When a neutral vacant Ba site in Ba3 In4 Ir4 (I-42m) (relative to the pure elements, supercell of 33 atoms) is calculated with DFT (r2SCAN), the E_f is 2.24 eV.
When Cl2 I1 V1 (Cmcm) is calculated with r²SCAN+rVV10, the magnetic moment per atom is 0.50 μB per atom.
When Au1 Ni2 Sn4 (C2/m) is calculated with DFT (r2SCAN), the calculated bandgap is 0.00 eV.
When a neutral In-on-Pd antisite in In2 Pd1 (I4/mcm) (calculated in a cell of 24 atoms) is calculated with DFT (r2SCAN), the avg. 1NN radial relaxation around the defect (+ outward, − inward) is 0.104 Å and the maximum host-atom displacement is 0.160 Å.
We ran DFT (PBEsol) on In1 N2 Sc3 (P6_3/mmc) and found that its c33 is 251.1 GPa, its c44 is 80.22 GPa and its isotropic Poisson ratio (VRH) is 0.212.
When a neutral vacant O site (site 3 of 3) in C1 O5 Sc5 (C2/m) (relative to the pure elements, supercell of 33 atoms) is calculated with DFT (PBEsol), the E_f is 6.70 eV.
We ran DFT (r2SCAN) on a neutral vacant H site (12-fold site) in H4 Pt1 Sr2 (I4/mmm) (calculated in a cell of 35 atoms) and found that its avg. 1NN radial relaxation around the defect (+ outward, − inward) is -0.018 Å and its maximum host-atom displacement is 0.213 Å.
We ran hybrid DFT (HSE06) on a neutral Te vacancy (site 5 of 7) in W2Mo2STe7 (P3m1) (36-atom cell, from the pure elements) (remark: doubtful: it includes the strain energy of another functional's geometry) and found that its E_f is 1.76 eV.
In experiments on Pd2Si (P-62m), the density is 9.59 g/cm³. We ran DFT (r2SCAN) on palladium silicide (P4/nmm) and found that its lattice parameter a is 3.759 Å, its unit-cell edge length c is 6.218 Å, its density is 9.107 g cm⁻³, its average nearest-neighbor distance ⟨d_NN⟩ is 2.358 Å and its shortest interatomic contact is 2.310 Å.
We ran hybrid DFT (HSE06) on Co6 Ni5 (C2/m) and found that its density of states within about 0.4 eV of the Fermi energy is 0.344 states/eV per atom, its near-E_F spin polarization is -40.61 % and its maximum spin magnetic moment on a single atom is 2.134 μ_B.
We ran r²SCAN+SOC on Sb incorporated on the Se sublattice (site 1 of 3) in a sheet of Hf2 S1 Se3 (1-in-18 replacement) (remark: doubtful: it includes the strain energy of another functional's geometry) and found that its substitution energy E_sub is 3.01 eV.
When Cd substituting for In (site 3 of 3) in InAlPSb (Pmm2) (1 in 6) is calculated with AM05, the calculated E_LUMO − E_HOMO is 0.000 eV.